DFT results

Within HSE06 hybrid DFT, MgHg<sub>2</sub>Se<sub>3</sub>(1 0 0) (Imm2, orthorhombic) (8.6 Å thick) is found to have a calculated min. direct gap of 1.914 eV. Within HSE12s, the (110) surface of YbBr2 (Pbcn) (10.1 Å film) is found to have a calculated min. direct gap of 4.060 eV.